{"compound": "Cd3SeTe2", "space_group": "#186", "method": "HSE06", "calculated band gap [eV]": 1.14}